Simulation summary

compound & space group & case & theory & remark & result \\
\hline
In-Ga-Zn oxide (amorphous, 4:1:1 metal atomic ratio) & - & O atom (bonded to 3 In; 3.18 Å from the defect) at an O vacancy (charge +2; the missing O was bonded to 4 In; nearest metals In at 2.2 Å, In at 2.2 Å, In at 2.7 Å, In at 3.4 Å and In at 3.7 Å) & DFT (r2SCAN) & not checked against measurements; a learned potential made the glass; includes a lasting rearrangement of the glass; without the cell's charged background, about 0.2 eV higher per unit of positive charge; with the core hole its sign may differ & O 1s binding energy shift in the initial-state approximation, relative to the O mean in the pristine film 0.04 eV; initial-state ΔBE(O 1s) vs. the same atom without the defect -0.04 eV \\
wurtzite Ga0.75Sc0.25N with Lu on 16.7% of the cation sites & - & stress-free, one quasi-random Ga28Sc12Lu8N48 cell, uniform polarization reversal through the layered hexagonal structure & DFT (LDA) & not checked against measurements & polarization switching barrier 134.2 meV per formula unit; energy of the switched state referenced to the as-built state, dopants staying on the same sites -1.0 meV per formula unit; spontaneous polarization P$_s$ (half the switched charge along c) 107.7 μC/cm2 \\
N$_3$Ta$_4$ & I4/mmm & atomically ordered alloy & DFT (r2SCAN) & - & unit-cell parameter a 4.381 angstrom; c lattice constant 8.578 angstrom \\
bare Mo(110) & - & Cl atom (in Cl3Ta; bonded to Ta, and to Mo of the surface) of reacted TaCl5 (split into Cl3Ta (on Mo) and 2 × Cl (on Mo)), coverage 0.89 per nm² & RPBE ΔSCF on r2SCAN+rVV10 geometries & its lab check passed, but had no case like this; other products may be lower & Fermi-referenced Cl 2p3/2 XPS binding energy calibrated to a single measured peak 199.36 eV \\
hydrogen interstitial (H_i) in a-InGaZnO$_4$ quenched at a rate of 3 K/ps & - & q = -1, H–Zn = 1.62 and 1.69 Å, nearest O at 2.44 Å from H & DFT (r2SCAN) & a learned potential made the glass; this method's wavenumbers just missed their lab check & top harmonic frequency among the H vibrations 1575 cm⁻¹; q$_{Bader}$(H) -0.41 e \\
(0001)-oriented β-Si$_3$N$_4$ covered by NH$_2$ and NH species at respective areal densities of 6.0 and 6.0 per nm² & - & etch step (*N)2(*NH)Si(CH3) + H2O(g) → (*N)2Si(CH3)(OH)···*NH2 (H2O adding across the Si-N back bond (to *NH)), 1.50 nm² supercell & HSE06-D3(BJ)//r2SCAN+rVV10 with a CCSD(T) cluster correction & not checked against measurements & reactant adsorption energy (negative if bound) -0.48 eV; ΔE$_{rxn}$ from isolated reactants to product 1.18 eV \\
V_O with added H near the a-Al$_2$O$_3$/a-SiO$_2$ interface & - & 1.2 Å from interface 1 on the amorphous Al$_2$O$_3$ side & DFT (r2SCAN) & one site in one model; the passivant doesn't stay bonded at the defect; includes a wider rearrangement of the stack; the same calculation in HSE06 missed its lab check & +3/+1 CTL referenced to the VBM of amorphous Al$_2$O$_3$ 1.39 eV \\
cubic diamond (carbon) & - & defect pair of a C self-interstitial and a C self-interstitial, charge +1, spin 1/2, about C2h symmetry, nucleus: C with 4 C at 1.41 to 1.60 Å, 1.98 Å from the atom with the most spin, mean of 2 alike & hybrid DFT (HSE06) & - & principal ¹³C hyperfine coupling constant of smallest magnitude 30.4 MHz; principal ¹³C hyperfine coupling constant of intermediate magnitude 31.1 MHz; largest-magnitude principal value of the ¹³C hyperfine tensor 38.6 MHz; core-polarization correction to the ¹³C Fermi-contact hyperfine coupling -1.20 MHz \\
amorphous InGaO_x (In/Ga = 3/1) & - & O atom (of a hydroxyl; neighbours In at 2.13 Å (which has 6 O), In at 2.27 Å (6 O), In at 2.30 Å (6 O); H at 1.003 Å; 1.0 Å from the defect) at interstitial H (charge +1; as a hydroxyl; nearest metals In at 2.5 Å, In at 2.7 Å, In at 2.7 Å, In at 2.9 Å and In at 3.0 Å) & r2SCAN with a full core hole & such values missed their lab check; a learned potential made the glass; includes a lasting rearrangement of the glass & oxygen K-edge absorption threshold shift ΔE relative to the same atom in the absence of the defect 2.07 eV; ΔE$_{centroid}$ (O K-edge XAS, relative to the same atom without the defect) 1.16 eV \\
elementary step SiH$_3$Br* + * → SiH$_3$* + Br* on W(110) & - & - & optB88-vdW//rev-vdW-DF2 & the same calculation in rev-vdW-DF2 missed its lab check; it probably has a faster way to split; the saddle is mainly another motion than the bond's breaking; further bonds break past the saddle & E$_{TS}$ − E$_{IS}$, with the adsorbed reactant as initial state 0.01 eV; transition-state level on the energy profile, with the gas-phase reactant as zero -2.54 eV \\
AlCl3 on fluorinated α-Al2O3(0001) (5.1 terminal and 5.1 bridging F per nm²) & - & molecular adsorbate, areal density 0.73 nm⁻² & r2SCAN+rVV10 & - & sum of the net atomic Bader charges over the adsorbate 0.08 e; ΔE$_{vac}$ on adsorption -0.39 eV \\
Ir(acac)3 adsorbed on Al/Ir-terminated IrAl(110) & - & acac: acetylacetonate & detailed balance with unit sticking on optB88-vdW//rev-vdW-DF2 & the same calculation in rev-vdW-DF2 missed its lab check on binding energies & log10(k$_d$/s⁻¹) for desorption at 200 °C 6.4; log10(k$_d$/s⁻¹) for desorption at 300 °C 9.0; log10(k$_d$/s⁻¹) for desorption at 400 °C 10.9 \\
AuTl2 & I4/mcm & r2SCAN structure & DFT (r2SCAN) & - & average carrier speed at the Fermi level 9.60 ×10⁵ m/s \\
Ga dangling bond (two As and one O neighbours) near the interface of Al$_2$O$_3$ on Ga-terminated GaAs(001) & - & 0.8 Å into the GaAs from interface 1, the upper cation-terminated (001) face of GaAs against Al2O3, total charge 0, reaction: Ga• + H2O → Ga-OH + H & RPBE + transition-state theory with a kT/h prefactor & one path at one site in one model; the released atom ends up bonded, not free; an end point may not be fully relaxed; the products have a lower arrangement; not checked against measurements & log10(k$_{reverse}$ [s⁻¹]) at 125 °C, incl. ZPE 8.8; log10(k$_{reverse}$ [s⁻¹]) at 400 °C, incl. ZPE 10.7 \\
the reaction Rh(CH2CHCH2)3(g) + Al(CH3)3(g) + 7/3 H2(g) → RhAl(s) + 29/9 CH3CHCH2(g) + 7/3 CH4(g) & - & - & ωB97M(2) with measured sublimation enthalpies and rev-vdW-DF2's formation energy of the solid & the same calculation in ωB97M-V missed its lab check & heat of reaction at 298 K (ΔH) -5.03 eV \\
a free-standing (110) film of 4 cation layers cut from tetragonal (P42/nmc) HfO2 & - & indexed on a 3.6 × 3.6 × 5.2 Å cell, in-plane lattice relaxed, with areas as cut, bare, held to its symmetry & r2SCAN+rVV10 & not checked against measurements & total energy of the corresponding bulk phase relative to the bulk m-phase (P21/c) 127.8 meV per cation \\
amorphous InGaO_x (In/Ga = 1/2) & - & O atom (bonded to 1 In and 3 Ga; to 3 Ga without the defect; 3.74 Å from the defect) at an O vacancy (charge 0; the missing O was bonded to 1 In and 2 Ga; nearest metals Ga at 1.4 Å, Ga at 2.0 Å, In at 2.1 Å, Ga at 3.4 Å and Ga at 3.4 Å) & DFT (r2SCAN) & such values missed their lab check; a learned potential made the glass & C_Q (e²qQ/h) of ¹⁷O 2.43 MHz; EFG asymmetry parameter η 0.83 \\
wurtzite-type Al$_{0.67}$Sc$_{0.33}$N doped with beryllium on 2.08% of the cation sites and oxygen on 2.08% of the anion sites & - & fully relaxed Al$_{31}$Sc$_{16}$BeN$_{47}$O supercell, one special quasi-random structure & DFT (r2SCAN) & the same calculation in r2SCAN+rVV10 missed its lab check & k$_t$^2 20.1 % \\
gas-phase dissociation Re(O)Me → ReMe + O & - & - & CCSD(T)//ωB97X-D3(BJ) & not checked against measurements; some of this molecule's thresholds have a large triples correction; includes a large, rough spin-orbit shift & BDE at 0 K 6.44 eV \\
NH2N adsorbed on Hf/N-terminated HfN(100) & - & - & r2SCAN+rVV10//rev-vdW-DF2 & the same calculation in rev-vdW-DF2 missed its lab check & formation energy referenced to gas-phase NH$_3$ and H$_2$ 0.94 eV \\
aqueous cleavage of the Si-O bond of Si(OH)2-O in the ring Si(OH)2O(SiH2O)2 (a cluster model of strained SiO2) by water & - & associative reaction in pure water with 3 more waters included explicitly & LC-ωPBE-D3(BJ)/SMD//B3LYP-D4 & this method missed its lab check & reactant-complex free energy at 25 °C, referenced to the free reactants 16.3 kJ mol⁻¹; ΔG‡(TS1) vs. separated reactants (Si–O formation, 25 °C) 49.8 kJ mol⁻¹; relative free energy ΔG of the adduct IM1 at 25 °C (separated reactants taken as zero) 45.5 kJ mol⁻¹; G(INT2, adduct) − G(separated reactants) at 25 °C 81.3 kJ mol⁻¹; relative Gibbs energy of the post-reaction complex (25 °C, separated reactants as zero) 9.9 kJ mol⁻¹ \\
isolated Al⁰–Au⁰ atom pair & - & lowest electronic state found, classical scattering, repulsive part of the potential, vs. center-of-mass energy & scalar-relativistic CCSD(T) & not checked against measurements & transport cross section at 100 eV 4.00 Å²; transport cross section at 300 eV 2.48 Å² \\
silicon (100) surface (2×1) whose dimers each carry one hydrogen atom and one OH group, with all the groups on the same side of the row & - & C atom (bonded to 3 H and Al; one of 3 alike) of intact adsorbed AlMe3, surface concentration Γ = 0.85 nm⁻² & HSE06 ΔSCF on r2SCAN+rVV10 geometries & not checked against measurements; at best metastable, as a reacted form is lower & ΔE$_B$(C 1s) relative to gaseous Me3Al (reference C bound to 3 H and Al) -2.28 eV \\
Y impurity replacing Hf at the 180° DW on (010) in the polar o-phase (Pca2_1) of Hf$_{0.5}$Zr$_{0.5}$O$_2$ & - & with the tetragonal pattern kept and the polar layers in register, cations ordered in planes that alternate along c, at -2% biaxial strain across the polar axis, charge -1, defect at (0, 0, 0) of the non-polar parent's cell, one defect per 53 Å² of wall, wall moving with oxygen staying in its cation tetrahedron & r2SCAN on r2SCAN+rVV10 geometries & not checked against measurements & DW migration barrier, defect-free, same wall area 0.078 eV \\